Calculated properties

Formula, Space group, Case, Method, Remark, Result
gas-phase ion-pair formation e⁻ + InMe(SH) → In(SH)⁺ + CH3⁻ + e⁻, -, -, CCSD(T)//ωB97X-D3(BJ), not checked against measurements, reaction threshold energy from thermochemistry at 0 K 9.28 eV
gaseous H2O2⁺, -, "doublet, cation of: hydrogen peroxide", ωB97X-D3(BJ), -, internuclear distance of the O–H bond 0.996 angstrom; separation between the oxygen atoms 1.295 angstrom
the gas-phase ligand exchange PtCl2(CO)2 + AlI3 → PtClI(CO)2 + AlClI2, -, -, ωB97X-D3(BJ), -, entropy change of the reaction at 298 K and 1 bar 15.6 J/(mol K); change in zero-point energy on reaction -0.5 kJ mol⁻¹
the transition state of the gas-phase abstraction SiH2Cl2 + CH3 → SiH2Cl + CH3Cl, -, doublet path, ωB97X-D3(BJ), -, absolute value of the imaginary frequency 442 cm⁻¹; Hirshfeld charge of the first reactant fragment -0.07 e; net spin population on the first reactant fragment 0.67
Rh(111)-supported Co4 cluster, -, "lowest-lying isomer found, unreacted with the support", r2SCAN+rVV10, this method missed its lab check; the slab's magnetism may be an artefact, "cluster binding energy per atom vs. separated adatoms on the surface (positive = bound) 0.39 eV; energy cost of splitting off one atom as an isolated adatom 0.56 eV; average binding energy per atom of the supported cluster, free-atom reference (positive = bound) 4.21 eV; fragmentation energy into adsorbed clusters of 2 and 2 atoms 1.04 eV"
rutile GeO2, P42/mnm, "N on O's site next to N on O's site, charge +2, atom: Ge with 4 O at 1.72 to 1.97 Å and 1 N at 1.82 Å, 1.8 Å from the defect", HSE06 ΔSCF on r2SCAN geometries, such values missed their lab check, Ge 2p BE shift vs. pristine crystal 0.66 eV
Mo(111) with adsorbed SiH₃SiH₂, -, -, optB88-vdW//rev-vdW-DF2, "the same calculation in rev-vdW-DF2 missed its lab check; some starts fell apart, so it may be short-lived", "E_f (vs. SiH₄(g), H₂(g)) -2.65 eV"
CO₂ on hydroxylated monoclinic ZrO₂(1̄11) with 4.5 bridging OH per nm², -, "molecular adsorption, coverage 0.75 nm⁻²", RPBE-D3//r2SCAN+rVV10, not checked against measurements; a bond of the surface opens, binding energy to the surface (negative if bound) -0.39 eV
amorphous HfO2 with 6.7 OH per nm², -, "reaction MoO2Cl2 → MoO2Cl* + Cl* at a full inhibitor layer of trimethoxy(propyl)silane (bound by Si(nPr)(OMe)3 + H* → SiC5H13O2* + CH4O; 2.5 per nm²), 1.19 nm² cell, gas at 10 Pa", transition-state theory on optB88-vdW//r2SCAN+rVV10, "not checked against measurements; from a constrained structure, not a true saddle; one patch of a glass that a learned potential made; the top may be a constrained point on the way into the layer; with estimated vibrations", "Arrhenius activation energy of the reaction from the adsorbed state at 400 °C 0.40 eV; common logarithm of the forward reaction rate coefficient (per second, from the adsorbed state) at 400 °C 9.2; log10 of the forward turnover frequency in s⁻¹ at 400 °C, neglecting the reverse reaction -0.3"
4H-silicon carbide, P6₃mc, "defect pair of interstitial fluorine and interstitial fluorine, 4H polytype, charge -1, spin 1/2, about Cs symmetry, nucleus: Si with 4 C at 1.81 to 1.90 Å, 1.81 Å from the atom with the most spin, mean of 2 alike", DD-PBE0 on HSE06 geometries, this charge is never the stable one, atomic spin population (Voronoi partitioning) 0.010 electrons
regular Zn-O bond near the a-SiO₂/a-InGaZnO₄ interface, -, "0.6 Å into the amorphous SiO2 from interface 1, total charge 0, reaction: Zn-O + HF → Zn-F + H-O", DFT-r2SCAN, "one path at one site in one model; only H's modes are counted, with one too many at the saddle; not checked against measurements", "ΔE_ZPE‡ (forward, H) -0.016 eV; zero-point energy correction to the forward activation energy, with deuterium -0.011 eV; zero-point vibrational energy correction to the reverse activation barrier, ordinary hydrogen (¹H) -0.032 eV; ZPE(transition state) − ZPE(final state) for deuterium -0.023 eV; zero-point energy correction to the reaction energy, with hydrogen 0.017 eV; ΔE_ZPE (reaction, D) 0.012 eV"
clean Ru(0001), -, "reaction Hf(OtBu)4 → Hf(OtBu)3* + OtBu* (Hf(OtBu)4 = tetrakis(tert-butoxo)hafnium) at a full inhibitor layer of acetylacetone (enol) (bound by Hacac → C5H7O2* + ½ H2; 2.5 per nm²), less one molecule per cell,, 1.57 nm² surface unit cell, gas-phase pressure of 10 Pa", transition-state theory on optB88-vdW//r2SCAN+rVV10, "not checked against measurements; from a constrained structure, not a true saddle; with estimated vibrations", "common logarithm of the forward reaction rate coefficient (per second, from the adsorbed state) at 250 °C -1.0"
gas-phase dissociative electron attachment e⁻ + nPrCHO → nPr⁻ + HCO, -, parent molecule: butanal, ωB97M-V//ωB97X-D3(BJ), not checked against measurements, reaction threshold energy from thermochemistry at 0 K 3.61 eV
α-quartz silica, P3₂21, "silicon self-interstitial, charge +4, atom: O with 3 Si at 1.73 to 1.80 Å, 1.8 Å from the defect", HSE06 ΔSCF on r2SCAN geometries, such values missed their lab check; an unsure alignment, O 1s BE shift vs. pristine crystal 5.45 eV
"TiN(111) ending in a complete oxygen layer at the would-be nitrogen sites, with every third O atom bonded to H", -, "pentakis(dimethylamido)tantalum adsorbed, supercell area of 0.93 nm²", transition-state theory on optB88-vdW//r2SCAN+rVV10, not checked against measurements, molecular desorption activation energy from the local Arrhenius slope at 250 °C 1.22 eV; decadic logarithm of the molecular desorption rate constant in s⁻¹ at 150 °C 4.5; decadic logarithm of the molecular desorption rate constant in s⁻¹ at 250 °C 7.3; decadic logarithm of the molecular desorption rate constant in s⁻¹ at 350 °C 9.2; decadic logarithm of the molecular desorption rate constant in s⁻¹ at 450 °C 10.5
"MFM capacitor at 0 V (ferroelectric: tetragonal P4mm PbTiO₃ (001), both electrodes: Pd (001))", -, "16 cation planes thick, ending in TiO2 below and PbO above, fcc Pd strained to fit the film, abrupt single-domain model, at the top electrode", RPBE on r2SCAN+rVV10 geometries, "the same calculation in r2SCAN+rVV10 missed its lab check; carriers spilled into the film in r2SCAN+rVV10, so barriers and fields reflect a pinned band edge, not the interface; includes any change in the interface's bonding", electron barrier with polarization pointing away from the electrode minus that with it pointing toward the electrode 0.73 eV
amorphous indium gallium zinc oxide with an atomic ratio of In:Ga:Zn = 10:1:1, -, "O atom (bonded to 3 In; 2.59 Å from the defect) at an O vacancy (charge 0; the missing O was bonded to 3 In; nearest metals In at 1.8 Å, In at 1.8 Å, In at 3.0 Å, In at 3.2 Å and In at 3.5 Å)", DFT-r2SCAN, such values missed their lab check; a learned potential made the glass, electric quadrupole coupling constant C_Q of the O-17 nucleus 2.86 MHz; quadrupolar asymmetry parameter ηQ 0.89
In-Zn-O in the amorphous phase (In:Zn at. ratio 1:3), -, "O atom (bonded to 1 In and 3 Zn; 2.99 Å from the defect) at interstitial H (charge -1; as H on metal; nearest metals In at 2.0 Å, In at 2.1 Å, Zn at 2.4 Å, Zn at 2.6 Å and Zn at 2.7 Å)", HSE06 on r2SCAN geometries, such values missed their lab check; a learned potential made the glass; usually not the lowest form at this charge, electric quadrupole coupling constant C_Q of the O-17 nucleus -2.63 MHz
bare MgO(100), -, "surface Mg atom (bonded to 5 O, and to O of the adsorbate; 0.1 Å above the adsorbate-free surface's top heavy atom; one of 2 alike) beside reacted acetic acid (split into C2H3O2 (on Mg) and H (on O)), coverage 0.71 per nm²", r2SCAN+rVV10, other products may be lower, minimum bond distance r_min(Mg–O) 2.03 angstrom; longest Mg-O bond distance 2.30 angstrom; length of the Mg-O bond to the adsorbed species 2.07 angstrom
bare W(110), -, "reaction C4H12NSi* + H2O → C4H13NOSi + H* at a full inhibitor layer of bis(dimethylamino)dimethylsilane (bound by SiMe2(NMe2)2 → SiC4H12N* + C2H6N*; 1.3 per nm²), 1.48 nm² cell, gas at 10 Pa", transition-state theory on r2SCAN+rVV10, this method missed its lab check on layers' densities and losses; the loss may only thin the layer, "log10(r_net / s⁻¹) per site at 150 °C, competing reactions neglected -5.7; log10(r_net / s⁻¹) per site at 250 °C, competing reactions neglected -0.9; log10(r_net / s⁻¹) per site at 350 °C, competing reactions neglected 2.0; log10(r_net / s⁻¹) per site at 450 °C, competing reactions neglected 2.1"
wurtzite beryllium oxide, -, "sulfur-on-oxygen substitution, using elemental reference phases for the atomic chemical potentials", r2SCAN with HSE06 band edges, not checked against measurements, "ΔHf (EF = E_VBM + Eg/2) 6.64 eV; energetically most favorable charge state, Fermi level halfway between VBM and CBM 0.00 e"
amorphous InGaZnO4 of low density (5.24 g/cm³), -, "In atom (bonded to 5 O at 2.08 to 2.20 Å), defect-free, quenched sample 8", HSE06 on r2SCAN geometries, "such values missed their lab check, which had only other elements; a learned potential made the glass", C_Q (e²qQ/h) of ¹¹⁵In 163 MHz
wet-etch reaction in which HF in water breaks the Si-Si bond of silicon modeled as a SiH₂(OH)-SiF₃ cluster, -, "3 additional explicit water molecules, 1 M etchant, associative mechanism", DLPNO-CCSD(T)/CBS//B3LYP-D4 plus ωB97M-V/SMD solvation, this method missed its lab check; the change with temperature is unreliable, log10 of the reaction rate per bond in 1/s from the Eyring equation at 80 °C with 1 M etchant 4.0
the coincidence interface of Cu(111) with N-terminated TiN(111), -, "matched at 4:3 surface cells, rotated by 30°, TiN strained by -2.4% and -2.4%", RPBE, not checked against measurements; an idealized interface, "cleavage work within the copper, leaving the interfacial copper layer attached 2.55 J/m^2"
InGaZnO₄ (R3m) with [Sb_In] = 7.7×10²⁰ cm⁻³ (6.25% of all In sites), -, "crystalline, Ga and Zn in distinct layers, ordered neutral dopants, lattice constants fixed at pristine r2SCAN values, SOC neglected", LAK on r2SCAN geometries, not checked against measurements, "computed in-gap impurity band centroid above the valence band edge 1.61 eV; computed bottom of the impurity band in the band gap, measured from the valence band maximum 1.34 eV; computed highest energy of the in-gap dopant band relative to the VB edge 1.66 eV; in-gap impurity band filling 100 %; Sb character of the in-gap impurity band 31 %; total projected weight of the in-gap impurity states on Sb's neighbors 50 %"
amorphous Al2O3 with 7.2 OH per nm², -, "reaction MoF6 → MoF5* + F* at a full inhibitor layer of (dimethylamino)trimethylsilane (bound by SiMe3(NMe2) + H* → SiC3H9* + C2H7N; 2.7 per nm²), 1.11 nm² cell, gas at 10 Pa", transition-state theory on r2SCAN+rVV10, not checked against measurements; one patch of a glass that a learned potential made; the slab has a lower form; with estimated vibrations, "log₁₀ of the Arrhenius prefactor for the surface reaction starting from the adsorbed state, in s⁻¹, at 400 °C 10.3; common logarithm of the forward reaction rate coefficient (per second, from the adsorbed state) at 400 °C -6.2"
Si dangling bond (backed by three N) near the interface of SiO2 on Si3N4 (model 2), -, "2.3 Å into the amorphous Si3N4 from interface 1, Fermi level at the VBM of amorphous Si3N4, against H2 molecules", DFT-HSE06, one site in one model; not checked against measurements, "E^f (q = +1), H-passivated site as reference 0.39 eV; E^f (q = 0), H-passivated site as reference 1.78 eV; E^f (q = -1), H-passivated site as reference 4.47 eV"
FSG (SiOF) with 7 at.% F (modeled as Si₃₆F₈O₆₈), -, "reaction Si-O + HF → Si-F + H-O of one molecule with one Si-O bond, scission of a representative 1.63 Å bond, with 4 O around the attacked silicon and 2 Si subtending 130° at the leaving oxygen", r2SCAN+rVV10, not checked against measurements; the glass is a bond-switching model, insertion energy of the intact molecule from the gas phase to a site beside the bond in the empty glass 0.00 eV
In-Zn-O in the amorphous phase (In:Zn at. ratio 1:2), -, "Zn atom (bonded to 3 O; to 4 O without the defect; 2.28 Å from the defect) at an O vacancy holding one H (charge -1; as H on metal; the missing O was bonded to 1 In and 3 Zn; nearest metals In at 1.9 Å, Zn at 1.9 Å, Zn at 2.3 Å, Zn at 2.4 Å and Zn at 3.6 Å)", HSE06 on r2SCAN geometries, "such values missed their lab check; a learned potential made the glass; it may ionize in a larger cell; metals trap two of the electrons, and in HSE06 such forms are almost never as stable as charge +1", ⁶⁷Zn quadrupole coupling C_Q (eQV_zz/h) 21.5 MHz
the gas-phase oxidative addition CoCl2 + SiH4 → CoH(SiH3)Cl2, -, -, transition-state theory with Eckart tunneling on CCSD(T)//ωB97X-D3(BJ), "the same calculation in ωB97M-V missed its lab check on rates; a large T1 diagnostic; a lower saddle may exist; part of the path wasn't followed, so the barrier may be higher; needs a change of spin, so may be far slower; may be far slower at low pressure; a path in another spin may be far faster; its basis overbinds saddles with such heavy atoms, so the barrier is probably too low", "log10 of the rate constant in cm³ molecule⁻¹ s⁻¹ (100 °C, sextet path, high-pressure limit) -62.5; log10 of the rate constant in cm³ molecule⁻¹ s⁻¹ (200 °C, sextet path, high-pressure limit) -51.6; log10 of the rate constant in cm³ molecule⁻¹ s⁻¹ (300 °C, sextet path, high-pressure limit) -44.5; log10 of the rate constant in cm³ molecule⁻¹ s⁻¹ (400 °C, sextet path, high-pressure limit) -39.5"
PtAl2, Fm-3m, "(100) surface, outer planes as cut: Al2/Pt/Al2/Pt at depths of 0.0/1.5/3.0/4.4 Å", optB88-vdW//rev-vdW-DF2, not checked against measurements, surface energy σ (at mid-range chemical potentials) 1.61 J/m^2
intermediate in the aqueous oxidation of the Si-Si bond of SiH2(OH)-Si(OH)3 (a cluster model of silicon) by H2O2, -, "3 further explicit waters, etchant at 1 mol/L, multistep oxidation; at this point: adduct", B3LYP-D4/C-PCM, -, Si-Si bond distance (bond to the leaving group) 2.349 angstrom